DFT results

When Na3LiCuTeO6 (space group C2) is calculated with r2SCAN shifted to the HSE06 gap, the refractive index for 589 nm light polarised parallel to the c-axis is 1.70, the index of refraction for 589 nm light polarized perpendicular to the bc-plane is 1.76 and the n_b(589 nm) is 1.82.
When CsYTe4 (space group P4/nbm) is calculated with r2SCAN+rVV10 shifted to the HSE06 gap, the refractive index at 589 nm (E ⊥ c) is 4.51 and the refractive index for 589 nm light polarised parallel to the c-axis is 2.66.
When Ca2Ti3O8 (space group C2/m) is calculated with r2SCAN shifted to the HSE06 gap, the RI at 589 nm (vibration direction 6° from a) is 2.03, the n_b(589 nm) is 2.17 and the refractive index at 589 nm nearly normal to the ab plane is 2.17.
We ran r2SCAN shifted to the HSE06 gap on Li4Ge5O12 (space group P-1) and found that its RI at 589 nm (vibration direction 21° from a) is 1.77, its refractive index n along b* at 589 nm is 1.80 and its refractive index at 589 nm at 33° to the c axis is 1.82.
When C10H17ON (space group P1) is calculated with r2SCAN+rVV10 shifted to the HSE06 gap, the RI at 589 nm (vibration direction 46° from a) is 1.57, the n (λ = 589 nm, E at 54° to b) is 1.58 and the refractive index at 589 nm at 43° to the c axis is 1.67.
When Ag2ZnI4 (space group Pmn21) is calculated with r2SCAN shifted to the HSE06 gap+SOC, the index of refraction along a at a wavelength of 589 nm is 2.21, the n_b(589 nm) is 2.23 and the refractive index for 589 nm light polarised parallel to the c-axis is 2.25.
When C28H16N10NiS4 (space group I-4) is calculated with r2SCAN+rVV10 shifted to the HSE06 gap, the refractive index at 589 nm (E ⊥ c) is 2.39 and the refractive index for 589 nm light polarised parallel to the c-axis is 2.23.
We ran r2SCAN+U shifted to the HSE06 gap on SnV(PO4)2 (space group P21/m) and found that its RI at 589 nm (vibration direction 35° from a) is 1.77, its refractive index at 589 nm at 34° to the c axis is 1.76 and its n (λ = 589 nm, E at 9° to b) is 1.91.
When Li6CuCl8 (space group I4/mmm) is calculated with r2SCAN shifted to the HSE06 gap, the refractive index at 589 nm (E ⊥ c) is 1.76 and the refractive index for 589 nm light polarised parallel to the c-axis is 1.82.
We ran r2SCAN shifted to the HSE06 gap on rutile-type ZnF2 and found that its refractive index at 589 nm (E ⊥ c) is 1.50 and its refractive index for 589 nm light polarised parallel to the c-axis is 1.53. Experimentally, it has a refractive index of 1.495 (at 589 nm, in the basal plane) and a refractive index of 1.525 (at 589 nm, along c).
When RbK2Mg3H9 (space group R-3m) is calculated with r2SCAN shifted to the HSE06 gap, the refractive index at 589 nm (E ⊥ c) is 1.75 and the refractive index for 589 nm light polarised parallel to the c-axis is 1.77.
We ran r2SCAN+rVV10 shifted to the HSE06 gap on NaTlCuBr3 (space group P21/m) and found that its RI at 589 nm (vibration direction 37° from a) is 1.99, its n_b(589 nm) is 2.02 and its refractive index at 589 nm at 23° to the c axis is 2.04.